Simulation summary

VPd3 [P63/mmc, #194] (-0.75% biaxial strain in the (0001) plane) was studied in MEAM (force field), where its E_strain equals 1.928 meV per atom and its average in-plane stress (tensile positive) equals -2.908 GPa.